Calculated properties

HISS gives the (11-20) facet of barium silver silicide BaAgSi (P6$_{3}$/mmc) (t$_{film}$ = 4.4 Å) (remark: doubtful: it includes the strain energy of another functional's geometry) a γ$_{surf}$ of 0.72 J/m2.